According to r2SCAN, an O atom (bonded to 1 In, 1 Ga and 1 Zn; 3.41 Å from the defect) at interstitial H (charge -1; as a hydroxyl; nearest metals Zn at 2.3 Å, Zn at 2.5 Å, Zn at 2.6 Å, In at 2.7 Å and Ga at 3.3 Å) in InGaZnO4 (amorphous) (remark: not checked against measurements; a learned potential made the glass; it may ionize in a larger cell; metals trap two of the electrons, and in HSE06 such forms are almost never as stable as charge +1; without the cell's charged background, about 0.2 eV higher per unit of positive charge; with the core hole its sign may differ) has an initial-state oxygen 1s core-electron binding energy minus its mean value in the film without defects of -0.54 eV and an initial-state oxygen 1s core-electron binding energy minus that of the same atom without the defect of 0.12 eV.